Simulation summary

β-TaNO(001) surface [P2<sub>1</sub>/c], film thickness 5.2 Å
functional: PBEsol
ionization potential (IP): 6.48 eV

ZnBr<sub>2</sub>, two-dimensional structure
functional: HSE06
ionization potential (IP): 7.81 eV

Sc2GaN3 [P-3m1], (10-10) surface, 8.1 Å film
functional: PBE
ionization potential (IP): 4.21 eV

tetragonal Zn<sub>2</sub>SO(110) surface [P4/mmm], film thickness 7.1 Å
functional: revPBE
ionization potential (IP): 4.88 eV